DFT results

Ba2SH2 (space group P-3m1), P = 8 GPa; HSE06; calculated smallest direct gap: 3.044 eV
MgZnO2 (space group P-4m2); r²SCAN; calculated energy gap: 2.5 eV; vs experiment: Mg0.5Zn0.5O (alloy): band gap 4.5 eV (film)